Q: What does r²SCAN give for an extra V atom in amorphous Ta50N32O18 (relaxed from the largest voids, mean over sites) (remark: this method missed its lab check; a learned potential made the glass; other atoms move most in some hops; some hops don't start from their lowest state; single hops understate the barrier to diffusion)?
A: The lowest barrier for a single hop is 0.86 eV.